First-principles data

Compound, Symmetry, Theory, Formation energy per atom [eV/atom]
ordered In0.5Ga0.5As, "P3m1, no. 156", r²SCAN, -0.39